Computed values

With TASK, we obtain for the H interstitial at SiO2/4H-SiC interfaces on the two polar faces (4.6 Å into the 4H-SiC from interface 1, the Si face, (0001), of 4H-SiC against SiO2, bonded to 1 C + 1 Si at charge +1, bonded to 3 Si at charge -1) (remark: one site in one model; a metastable level in HSE06; the same calculation in HSE06 missed its lab check) a transition level above valence band of 4H-SiC (+1/0) of 2.05 eV.